Formula  Symmetry  Case  Theory  Calculated bandgap [eV]
Mg$_2$As$_2$O$_7$  C2/m, no. 12  on the lattice of Mg2Ta2O7  DD-r2SCANH  6.04
SnGeS$_2$Se$_2$  Cm, no. 8  +2% biaxial strain in the (100) plane, other dimensions held  HSE06+D3  1.29
TiMoSe$_4$  Cmm2, no. 35  on the lattice of WMoSe4  r2SCAN+rVV10  0.00
Sr$_2$Pt$_3$LiSn$_4$  P$\bar{4}$m2, no. 115  on the lattice of Sr2Pt3CuSn4  SOGGA  0.00
NaLiPb$_2$Cl$_6$  R3, no. 146  -  r²SCAN  4.32
Ba2AuN  Cmcm  -  PBEsol+D3(BJ)  0.00
Rh$_6$Zn$_3$Al$_2$Ga  Cmmm, no. 65  -  HSE06  0.00
Ba$_4$ZrTaRu$_2$O$_{12}$  R$\bar{3}$m, no. 166  -0.5% biaxial strain in the (0001) plane  r2SCAN+D3(BJ)  0.00